orthorhombic copper metagermanate, nitrogen dopant on an oxygen site (3-fold site), 1 of 18 replaced; r2SCAN+rVV10 (remark: not the ground state); total magnetization of the cell: 7 Bohr magnetons; largest single-site spin moment (m_max): 0.763 Bohr magnetons
Ca4 N2 Pd1 in Cmcm; PBEsol; E_f: -0.74 eV atom⁻¹
Na4AgCl5 in R-3m; PBEsol; electron effective mass m*: 0.45 m0
Cu2 Se1 Te1 in I4̄2d; r2SCAN; density of states within about 0.4 eV of the Fermi energy: 0.703 states/eV per atom
clinopyroxene NaMnGe₂O₆; PBEsol+DMFT; maximum dynamically screened moment of a d shell in the paramagnetic state: 3.908 Bohr magnetons; max. instantaneous d moment: 3.982 Bohr magnetons
Mo1 S2 Se6 Ti2 Zr1 in C2; r2SCAN+rVV10; total magnetic moment per atom: 0.18 μB/atom
Al2 Cd1 O6 Sn1 in R3, neutral cadmium vacancy, 40-atom simulation cell; LDA; total magnetization of the cell: 2 Bohr magnetons; largest single-site spin moment (m_max): 0.378 Bohr magnetons
Al1 Co5 in P6̄2m; PBEsol; E_f: -0.12 eV atom⁻¹
InN in F-43m, Au substituting for In, 1 in 27; r2SCAN; total magnetization of the cell: 2.001 Bohr magnetons; largest single-site spin moment (m_max): 0.476 Bohr magnetons
As1 Cs2 P1 Sr2 in P4mm; r2SCAN; E_f: -0.97 eV atom⁻¹
Pd1 Pt3 Si4 Zr2 in C222; r2SCAN; mean atomic volume: 16.0 Å³/atom
Ga4 V2 Zr1 in I4/mmm; r2SCAN+D3(BJ)-ATM; mean atomic volume: 15.1 Å³/atom